Calculated properties

the reactant complex of the gas-phase protolysis Pt(CH3O)(CH3)(CO)2 + CH3OH → Pt(CH3O)2(CO)2 + CH4, singlet
functional: ωB97X-D3(BJ)
Pt-C bond length (bond that breaks during the reaction): 2.06 Å
Mayer bond index of the Pt-C bond that the reaction cleaves: 0.91
H-O bond length (bond that breaks during the reaction): 0.98 Å
Mayer bond index of the H-O bond that the reaction cleaves: 0.93
Pt–O distance (bond formed in the reaction): 3.47 Å
Pt-O Mayer bond order (bond formed by the reaction): 0.02

the gas-phase ligand exchange Pt(CH3)2(CO)2 + AlH3 → PtH(CH3)(CO)2 + AlH2(CH3)
functional: ωB97X-D3(BJ)
bond length r(Pt–C) (reactant 1, reacting bond): 2.09 Å
Mayer's bond order for the reacting platinum-carbon bond in the first-listed reactant: 0.88
Hirshfeld atomic charge on platinum in reactant 1: 0.27 e
separation between the Al and H atoms of the second reactant's reacting bond: 1.59 Å
Mayer bond index for the Al-H bond that reacts in the second reactant: 0.95
q(Al) (Hirshfeld, second reactant): 0.49 e

gas-phase protolysis Pt(MeCp)(CH3)3 + CH3SH → Pt(CH3S)(MeCp)(CH3)2 + CH4
functional: ωB97X-D3(BJ)
bond length r(Pt–C) (reactant 1, reacting bond): 2.05 Å
Mayer's bond order for the reacting platinum-carbon bond in the first-listed reactant: 0.95
Hirshfeld atomic charge on platinum in reactant 1: 0.49 e
separation between the H and S atoms of the second reactant's reacting bond: 1.34 Å
Mayer bond index for the H-S bond that reacts in the second reactant: 0.98